First-principles data

crystal  system  theory  electronic energy of the sextet state with respect to the quartet state [eV]
gaseous OsBr  name: osmium monobromide  ωB97M-V//ωB97X-D3(BJ)  0.26